KCsSe in C2/m, at the lattice parameters of CsTlSe by DFT-PBEsol (remark: without LO-TO splitting) => top zone-centre optical mode 168 cm-1